Calculated properties

r²SCAN run on β-Mn-type Pd3Ag2S(310) surface finished: surface energy σ = 0.95 J/m^2
r²SCAN run on calcium cadmium oxide (CaCd3O4) (Cmmm) finished: average volume per atom = 13.2 Å^3/atom
r²SCAN+rVV10 run on CaPtF6 (R-3) finished: net spin moment = 0.00 Bohr magnetons per atom
r²SCAN run on lanthanum palladium antimonide (La3Pd4Sb4) (Immm), (105)-oriented surface finished: surface energy σ = 0.80 J/m^2
r²SCAN run on zirconium sulfide (Zr2S3) (C2/m) finished: crystal density = 4.51 g/cm3, formation energy ΔEcp relative to the most competing phases = -12 meV atom⁻¹, cohesive energy per atom = 5.92 eV per atom, total DOS at the Fermi energy = 0.47 per eV per atom [experiment: Zr2S3 (cubic): density = 4.29 g/cm³ (theoretical density)]
r²SCAN run on Sc2Fe3Si (P63/mmc), (11-22) surface finished: surface energy σ = 2.03 J/m^2
r²SCAN run on K6MgO4 (P63mc), (10-10) surface finished: ionisation energy = 1.69 eV
r²SCAN+rVV10, against HSE06's band edges run on ordered ZnTe0.8Se0.2 (P3m1), Bi incorporated on the Te sublattice finished: EC − ED = 1.34 eV, acceptor level position above Ev = 0.68 eV, deepest defect energy level (above the VBM or below the CBM, whichever is closer) = 0.68 eV
r²SCAN run on cubic MgO2 finished: optical permittivity ε_opt = 2.85, lowest Γ-point optical vibrational wavenumber = 227 1/cm, highest Γ-point phonon frequency including LO–TO splitting = 909 1/cm
r²SCAN run on vanadium nickel boride (VNiB) (Cmcm) finished: elongation of the crystal's equilibrium form = 1.01, flatness of the Wulff polyhedron = 1.01, dominant facet family's share of the equilibrium crystal shape (ECS) area = 40 %, area-weighted mean surface energy from the Wulff construction = 3.033 J/m^2, E_form (5 nm NP) = -0.347 eV per atom, sphericity (Wulff construction) = 0.94
r²SCAN run on Sc5Sb3S(0001) surface (P6_3/mcm) finished: WF = 3.07 eV
RPBE run on Mn2VGa intermetallic (Fm-3m), (110)-oriented surface finished: ΔE_N (RPBE) = -1.66 eV
r²SCAN run on lanthanum silicide (LaSi) (Cmcm) finished: enthalpy of formation = -0.81 eV per atom [experiment: LaSi (Pnma): formation enthalpy = -130 kJ/mol (298 K)]
r²SCAN+rVV10 run on AsS2 (C2) finished: compression modulus = 21 GPa
r²SCAN run on Ca7SnV8O16 (C2), (12-1) surface finished: surface energy σ = 0.89 J/m^2
r²SCAN run on La3Al4 intermetallic (Immm) finished: shear modulus = 27 GPa, Young modulus = 69 GPa
r²SCAN run on GdPdCd intermetallic (P-62m), (10-10)-oriented surface finished: surface energy σ = 1.15 J/m^2
r²SCAN run on Ta3W2Os (Cmmm) finished: shear modulus = 121 GPa, Young modulus = 317 GPa
r²SCAN+rVV10 run on KNa3Al4Te6 (C2/m) finished: compression modulus = 25 GPa
r²SCAN+U run on lanthanum thulium copper oxide (La3TmCu28O48) (Fm-3) finished: compression modulus = 201 GPa
r²SCAN run on MnCu3Si8P12 (P1) finished: calculated energy band gap = 0.00 eV
r²SCAN run on Ta24VW7 intermetallic (Fmmm) (remark: the magnetic order is undecided) finished: net spin moment = 0.04 Bohr magnetons per atom
r²SCAN run on bismuth iridium oxide (BiIrO4) (C2/c), neutral O vacancy finished: ΔM_tot per vacancy = 2.58 μB
r²SCAN run on calcite-type CrBO3 finished: calculated smallest direct gap = 2.66 eV
r²SCAN+rVV10 run on P4S7 (P2_1/c) finished: crystal density = 2.21 g/cm3, formation energy ΔEcp relative to the most competing phases = -16 meV atom⁻¹, cohesive energy per atom = 3.47 eV per atom [experiment: density = 2.19 g/cm³]
r²SCAN+rVV10 run on MgSbO2Cl (P2_1/m) finished: net spin moment = 0.00 Bohr magnetons per atom
r²SCAN run on Ti2Mn intermetallic (I4/mmm) finished: net spin moment = 0.38 Bohr magnetons per atom
r²SCAN+rVV10 run on kotoite-type Mg3(BO3)2(011) surface finished: surface energy σ = 1.09 J/m^2
r²SCAN+rVV10 run on NiGa31Sb24As8 (Cm) (remark: the magnetic order is undecided) finished: net spin moment = 0.02 Bohr magnetons per atom
r²SCAN run on TlCu3Te3 (R-3), (0001) surface finished: WF = 3.73 eV
r²SCAN run on Hf3ZrN2 (P63/mmc) finished: average volume per atom = 15.4 Å^3/atom
r²SCAN run on W4Cr5 intermetallic (I4/mmm) finished: compression modulus = 194 GPa